Simulation summary

Compound & Symmetry & Case & Method & Remark & Result \\
\hline
indium gallium zinc oxide & P2/m, monoclinic & complex of a Hf-for-In substitution and an interstitial F atom (Hf$_\text{In}$–F$_\text{i}$), Ga and Zn ordered in rows, charge 0, on the In site with 6 O at 2.17 to 2.23 Å, atom: O with 1 Zn at 2.03 Å, 2 In at 2.05 to 2.21 Å, 1 Hf at 2.12 Å and 1 F at 2.27 Å, 2.1 Å from the defect & PBEsol ΔSCF on r²SCAN geometries & such values missed their lab check & core-level O 1s binding-energy shift (relative to the same site in the perfect crystal) -0.27 eV; core-level O 1s binding-energy shift (relative to the mean over O's sites in the perfect crystal) -0.51 eV \\
pristine Mo(110) & - & O atom (in OH; bonded to H, and to 2 Mo of the surface) of reacted MeSO3H (split into CH3OS (on Mo), O (on Mo) and OH (on Mo)), coverage 0.89 per nm² & PBEsol ΔSCF on r²SCAN+rVV10 geometries & not checked against measurements; other products may be lower & core-level O 1s binding-energy shift (relative to O bonded to H and S in gaseous MeSO3H, after adding the adsorbate-free surface's work function) -4.07 eV \\
clean NiSi(010) surface (indexed in Pnma with b as the shortest axis) & - & O atom (bonded to C, and to Si of the surface) of intact adsorbed HCOOH, coverage 0.89 per nm² & RPBE ΔSCF on r²SCAN+rVV10 geometries & not checked against measurements; the thin slab distorts; the surface is metastable, as it has a lower form & core-level O 1s binding-energy shift (relative to O bonded to C in gaseous HCOOH, after adding the adsorbate-free surface's work function) -2.60 eV \\
a-HfO$_2$-coated MoS$_2$ monolayer & - & O atom (bonded to 3 Hf at 2.03 to 2.10 Å; 6.3 Å into the amorphous HfO2 from the interface) in a stack & PBEsol ΔSCF on HSE06+D3(BJ) geometries & atoms' shifts narrowly missed their lab check; one small model of the interface & core-level O 1s binding-energy shift (relative to the mean line inside the amorphous HfO2) 0.00 eV; initial-state part of the O 1s shift (relative to the mean line inside the amorphous HfO2) -0.05 eV; final-state (screening) part of the O 1s shift (relative to the mean line inside the amorphous HfO2) 0.05 eV \\
alpha-quartz silicon(IV) oxide & P3$_2$21, trigonal & Hg-for-Si substitution (HgSi), charge -2, atom: O with 1 Si at 1.56 Å and 1 Hg at 2.25 Å, 2.2 Å from the defect & r²SCAN ΔSCF & such values missed their lab check & core-level O 1s binding-energy shift (relative to the perfect crystal) -4.75 eV; initial-state part of the O 1s shift (relative to the perfect crystal) -3.93 eV; final-state (screening) part of the O 1s shift (relative to the perfect crystal) -0.82 eV \\
amorphous ZrO$_2$ film on amorphous Al$_2$O$_3$ & - & O atom (bonded to 3 Al at 1.73 to 1.90 Å; 2.2 Å from the defect's centre; 2.0 Å into the amorphous Al2O3 from the interface) at interstitial H (charge -1; 2.0 Å into the amorphous Al2O3 from the interface) in a stack & HSE06 ΔSCF & atoms' shifts narrowly missed their lab check; one small model of the interface; includes a wider rearrangement of the stack & core-level O 1s binding-energy shift (relative to the same atom without the defect) -0.68 eV \\
SiO$_2$/4H-SiC (polar faces, model 3) & - & O atom (bonded to 2 Si at 1.59 to 1.60 Å with an angle of 162°; 3.4 Å from the defect's centre; 1.9 Å into the amorphous SiO2 from the interface at the C face (000-1) of 4H-SiC) at a C dangling bond (backed by three Si) with added F (charge 0; at the interface at the C face (000-1) of 4H-SiC) in a stack & r²SCAN ΔSCF on HSE06 geometries & atoms' shifts narrowly missed their lab check; one small model of the interface & core-level O 1s binding-energy shift (relative to the same atom without the defect) -0.12 eV \\
sapphire (aluminum(III) oxide) & - & interstitial Co atom (Co$_\text{i}$), charge +3, atom: O with 1 Co at 1.88 Å and 4 Al at 1.90 to 2.15 Å, 1.9 Å from the defect & r²SCAN ΔSCF & such values missed their lab check & core-level O 1s binding-energy shift (relative to the perfect crystal) 1.90 eV; initial-state part of the O 1s shift (relative to the perfect crystal) 2.49 eV; final-state (screening) part of the O 1s shift (relative to the perfect crystal) -0.59 eV \\
amorphous InGaZnO_x (In/Ga/Zn molar ratio 1/3/2) & - & O atom (neighbours Ga at 1.92 Å (which has 4 O), In at 2.17 Å (5 O), In at 2.22 Å (6 O), In at 2.47 Å (6 O)), defect-free, quenched sample 1 & r²SCAN ΔSCF & not checked against measurements; a learned potential made the glass & core-level O 1s binding-energy shift (relative to its element's mean in the defect-free film) -0.03 eV \\
amorphous HfO$_2$ film on amorphous InGaZnO$_4$ & - & O atom (bonded to 1 Ga at 1.92 Å, 1 Zn at 1.97 Å and 1 In at 2.07 Å; 6.4 Å into the amorphous InGaZnO4 from the interface) in a stack & HSE06 ΔSCF & atoms' shifts narrowly missed their lab check; one small model of the interface & core-level O 1s binding-energy shift (relative to the mean line inside the amorphous InGaZnO4) -0.46 eV \\
beta-Ga2O3 & C2/m & Bi on Ga's site, charge 0, on the Ga site with 6 O at 1.94 to 2.07 Å, atom: O with 3 Ga at 1.86 to 1.99 Å, 3.1 Å from the defect & PBEsol ΔSCF on r²SCAN geometries & such values missed their lab check & core-level O 1s binding-energy shift (relative to the same site in the perfect crystal) 0.24 eV; core-level O 1s binding-energy shift (relative to the mean over O's sites in the perfect crystal) 0.35 eV \\
monoclinic HfO2 & P21/c & As on Hf's site, charge +1, atom: O with 3 Hf at 2.04 to 2.09 Å, 2.9 Å from the defect & r²SCAN ΔSCF & such values missed their lab check & core-level O 1s binding-energy shift (relative to the same site in the perfect crystal) -0.56 eV; core-level O 1s binding-energy shift (relative to the mean over O's sites in the perfect crystal) -0.32 eV; initial-state part of the O 1s shift (relative to the same site in the perfect crystal) -0.62 eV; final-state (screening) part of the O 1s shift (relative to the same site in the perfect crystal) 0.06 eV \\
o-HfO$_2$(100)/a-Al$_2$O$_3$ heterostructure & - & O atom (bonded to 1 Al at 1.75 Å and 2 Hf at 2.10 to 2.13 Å; at the interface) in a stack & PBEsol ΔSCF on HSE06 geometries & atoms' shifts narrowly missed their lab check; one small model of the interface & core-level O 1s binding-energy shift (relative to the mean line inside the orthorhombic HfO2) -0.06 eV; initial-state part of the O 1s shift (relative to the mean line inside the orthorhombic HfO2) -0.46 eV; final-state (screening) part of the O 1s shift (relative to the mean line inside the orthorhombic HfO2) 0.40 eV \\
pristine Ru(0001) & - & O atom (in C9H10O3Ru; bonded to C) of reacted tricarbonyl(2,3-dimethylbutadiene)ruthenium (split into C8H10O2Ru (on Ru) and CO (on Ru)), coverage 0.99 per nm² & RPBE ΔSCF on r²SCAN+rVV10 geometries & not checked against measurements; other products may be lower; a charge-transfer final state, so the main line may lie higher & core-level O 1s binding-energy shift (relative to O bonded to C in gaseous Ru(dmbd)(CO)3, after adding the adsorbate-free surface's work function) -1.80 eV \\
a-Al$_2$O$_3$-coated MoS$_2$ monolayer & - & O atom (bonded to 2 Al at 1.68 to 1.72 Å with an angle of 119°; 3.1 Å from the defect's centre; 2.1 Å into the amorphous Al2O3 from the interface) at an O dangling bond (backed by two Al) with added H (charge 0; 1.7 Å into the amorphous Al2O3 from the interface) in a stack & PBEsol ΔSCF on HSE06+D3(BJ) geometries & atoms' shifts narrowly missed their lab check; one small model of the interface; includes a wider rearrangement of the stack & core-level O 1s binding-energy shift (relative to the mean line inside the amorphous Al2O3 without the defect) -0.76 eV; initial-state part of the O 1s shift (relative to the mean line inside the amorphous Al2O3 without the defect) -0.72 eV; final-state (screening) part of the O 1s shift (relative to the mean line inside the amorphous Al2O3 without the defect) -0.04 eV \\
amorphous InGaZnO_x (In/Ga/Zn molar ratio 1/1/2) & - & O atom (neighbours Zn at 1.96 Å (which has 4 O), In at 2.05 Å (4 O), In at 2.14 Å (5 O); 2.45 Å from the defect) at an O vacancy (charge +2; the missing O was bonded to 2 In and 1 Ga; nearest metals In at 2.2 Å, Ga at 2.5 Å, In at 2.5 Å, Zn at 3.4 Å and In at 3.9 Å) & r²SCAN ΔSCF & not checked against measurements; a learned potential made the glass; includes a lasting rearrangement of the glass; without the cell's charged background, about 0.2 eV higher per unit of positive charge & core-level O 1s binding-energy shift (relative to its element's mean in the defect-free film) -0.51 eV \\